NiPt2Ru3 [C2/m] | r²SCAN | V/N: 13.7 A^3/atom
KNbO6Sc2 [C2/m] | r²SCAN | V/N: 12.6 A^3/atom
Al3In2N8Y3 [P2/m] | PET-OMAD-S+D3(BJ) (machine-learned potential) | V/N: 11.7 A^3/atom
CdCu2In2Se5 [Cm] | SevenNet-l3i5 (machine-learned potential) | V/N: 26.3 A^3/atom
MgPbSnTe3 [Imm2], biaxially strained by +2% in the (100) plane | r²SCAN | V/N: 32.3 A^3/atom
AgAuZr [I4mm] | TM | V/N: 18.4 A^3/atom
CrPt4CoP [P4/mmm] | PBEsol (remark: doubtful) | V/N: 14.1 A^3/atom
InNZr3 [Pm-3m], uniaxial [001] strain of -3% | LDA | V/N: 17.4 A^3/atom
Zr5Ni4Al [P4/m], -0.8% uniaxial strain along [110] | r²SCAN | V/N: 16.9 A^3/atom
CoNi3GeSi3 [R3], +1.5% biaxial strain in the (0001) plane | r2SCAN+rVV10 | V/N: 11.4 A^3/atom
CaLaGa4 [F-43m] | MACE-MPA-0 (machine-learned potential) | V/N: 21.3 A^3/atom
As2BaH8 [C2/m] | rev-vdW-DF2 | V/N: 15.4 A^3/atom
As5GaIn5N [Cm] | PBEsol | V/N: 24.8 A^3/atom
CdPb3Te4 [P-43m] | r²SCAN | V/N: 44.8 A^3/atom
CoFe2Mn2Ni3 [Fmmm] | PBEsol (remark: doubtful: the cells may differ in a second way, such as a distortion that only some of them made, so their differences needn't come from the stated change) | V/N: 10.7 A^3/atom
MgPt2Al [P4/mmm], -0.5% uniaxial strain along [001] | PBEsol | V/N: 14.8 A^3/atom
InPt2 [P6_3/mmc], biaxially strained by +1% in the (0001) plane | MACE-MPA-0 (machine-learned potential) | V/N: 17.5 A^3/atom
Fe5Ge [P-3m1], moments aligned ferromagnetically | PBEsol | V/N: 11.1 A^3/atom
NiRhScSn [F-43m] | r²SCAN | V/N: 15.9 A^3/atom
Cu8In3Sn [R3m] | PBEsol | V/N: 14.6 A^3/atom
MoPd2 [Immm] | r²SCAN | V/N: 14.8 A^3/atom
AgGaMg2SeTe3 [Cm], 67% unlike-species pairs, Cm ordering | HSE06 | V/N: 30.5 A^3/atom
CoGaMn [I4mm] | HSE06 (remark: doubtful) | V/N: 13.6 A^3/atom
Co3Hf2NiSi4 [C222] | PBEsol | V/N: 13.0 A^3/atom